DFT results

- β-gallia, substitutional Be impurity at the Ga site paired with interstitial H, charge +1, at a 4-fold site of Ga, C1 symmetry: r2SCAN length of the defect's H-O bond 0.971 Å, d(H···O) from the defect H to the closest acceptor it faces 2.179 Å, d_min(Be–O) at the defect 1.585 Å, net integrated spin magnetization 1 μB
- rock-salt magnesia, Mg monovacancy paired with interstitial H, charge -1, C4v symmetry: PBEsol at r2SCAN's lattice length of the defect's H-O bond 0.999 Å, d(H···O) from the defect H to the closest acceptor it faces 2.424 Å